DFT results

At the BLYP level, TiSiO4 (P-3m1) (on the lattice of GeSiO4) shows a CBM effective mass of 1.12 m_e.
According to rev-vdW-DF2, a two-dimensional (2D) nanosheet of SnGePCl (strained +1.5% along both in-plane axes) (remark: doubtful) has a CBM effective mass of 0.24 m_e.
At the PBEsol level, Pb₃SnTi₂O₉ (Cmmm, No. 65) (P = 1.5 GPa) (remark: doubtful) shows a CBM effective mass of 1.17 m_e.
At the LDA level, SnGeS₂ (Pmn2₁, No. 31) (shear strain of +5.4% between the [001] and [100] directions) (remark: doubtful: the k-points may have missed a band edge, or a crossing of bands) shows a CBM effective mass of 0.24 m_e.
At the LDA level, Ga₂AlSb₃ (I-4m2, No. 119) shows a CBM effective mass of 0.04 m_e.
At the PBE+rVV10L level, LuNaSSe (I4₁md, No. 109) shows a CBM effective mass of 0.37 m_e.
According to PBE, CaMg₂Bi₂ (P-3m1, No. 164) has a CBM effective mass of 0.04 m_e.
According to PBE, Sr₃Ti₂SnO₉ (P4/mmm, No. 123) (under uniaxial strain of -2.4% in the [001] direction) has a CBM effective mass of 0.62 m_e.
At the r2SCAN+D3(BJ) level, Sb₄S₃Se₃ (P2/m, No. 10) shows a CBM effective mass of 0.19 m_e.
According to r²SCAN, HgBe₄Te₅ (I-4, No. 82) (remark: doubtful) has a CBM effective mass of 1.38 m_e.
According to LDA, Sn₃MgO₄ (R3m, No. 160) (remark: doubtful) has a CBM effective mass of 0.81 m_e.
At the PBE level, CdZnNbVO₇ (P1, No. 1) (-2% (001) biaxial strain) shows a CBM effective mass of 1.95 m_e.
According to PBE, sibirskite (CaHBO₃) (+2% biaxial (001) strain at constant perpendicular cell length) has a CBM effective mass of 0.52 m_e.
According to LDA, Ga₂B₂N₃P (Pmm2, No. 25) has a CBM effective mass of 0.50 m_e.
According to optB86b-vdW, AlGaN2 (P3m1) has a CBM effective mass of 0.24 m_e.
At the PBE level, K₂ReCl₃Br₃ (R3m, No. 160) (remark: doubtful) shows a CBM effective mass of 1.57 m_e.
At the revPBE level, HfTiN₂F₂ (P-4m2, No. 115) shows a CBM effective mass of 3.61 m_e.
According to PBE, GaAl2B2N5 (R3m) has a CBM effective mass of 0.41 m_e.
According to r²SCAN, GaYBN₃ (P3m1, No. 156) has a CBM effective mass of 0.24 m_e.
At the PBE level, K₂Ca₂AsP (P4mm, No. 99) shows a CBM effective mass of 0.26 m_e.
At the rSCAN level, KLiTa₂O₆ (R32, No. 155) shows a CBM effective mass of 0.49 m_e.
At the r2SCAN+D3(BJ) level, H2TeO4 (P212121) (-2.25% biaxial strain in the (001) plane) shows a CBM effective mass of 0.56 m_e.
At the rev-vdW-DF2 level, Mo₄SSe₇ (P3m1, No. 156) (remark: doubtful) shows a CBM effective mass of 0.64 m_e.
According to r²SCAN, KSrZrNbO₆ (P4₂/mmc, No. 131) has a CBM effective mass of 0.53 m_e.